First-principles data

CaZnGe (#194), Cu substitutional on Zn, on 1 of 8 sublattice sites | HSE06 | density of electronic states g(E) within roughly 0.4 eV on either side of the Fermi level 0.178 states/eV per atom
SrCuBi (#194) | r2SCAN | computed band-gap energy 0.00 eV
Cs$_{2}$Cu$_{2}$Cd$_{2}$Se$_{3}$S (#8) | vdW-DF2 | atomic volume 32.7 Å3/atom
CeRhPb (#189) | PBEsol | density of electronic states g(E) within roughly 0.2 eV on either side of the Fermi level 2.654 states/eV per atom | spin polarization ratio near the Fermi energy 33.30 % | largest atomic spin magnetic moment 0.139 μ_B
Ga5NPAs3 (Imm2), C substituting for N, 1 in 5 | r2SCAN | ΔE$_{sub}$ 1.95 eV
BaAuGe (P213) | rev-vdW-DF2 | density of electronic states g(E) within roughly 0.4 eV on either side of the Fermi level 0.492 states/eV per atom
TiCuAl (#107), Ag substitutional on Cu, on 1 of 9 sublattice sites | HSE06 | ΔE$_{sub}$ 0.48 eV
A15 V$_{3}$Ge, Cr substitutional on Ge, doped with 12.5% chromium | r2SCAN+SOC | density of electronic states g(E) within roughly 0.4 eV on either side of the Fermi level 1.098 states/eV per atom